r2SCAN+rVV10 run on SbH3C2O4F6 [Cc] finished: electrons per atom (filled shells, C 2p) = 1.9, band centre from the valence band top (filled shells, C 2p) = -6.74 eV, electrons per atom (filled shells, O 2p) = 4.6, band centre from the valence band top (filled shells, O 2p) = -4.13 eV, electrons per atom (filled shells, F 2p) = 5.6, band centre from the valence band top (filled shells, F 2p) = -3.10 eV
r2SCAN shifted to the HSE06 gap run on ScAsO3 [C2/c] finished: onset of direct absorption at 1 per μm = 5.08 eV, calculated onset above band gap = 0.04 eV, onset of direct absorption at 10 per μm = 5.26 eV, direct absorption at 589 nm = 0.00 per μm, efficiency of an ideal solar cell 0.5 μm thick by direct absorption = 0.0 %